{"formula": "bare anatase TiO2(101)", "case": "surface Ti atom (bonded to 5 O, and to O of the adsorbate; 0.8 Å below the adsorbate-free surface's top heavy atom) beside reacted MoOCl4 (split into Cl3MoO (on O and Ti) and Cl (on Ti)), coverage 0.86 per nm²", "xc": "r2SCAN+rVV10", "remark": "other products may be lower", "min. Ti-O bond distance [angstrom]": 1.82, "maximum Ti–O bond length [angstrom]": 2.06, "Ti(surface)-O(adsorbate) bond distance [angstrom]": 2.36}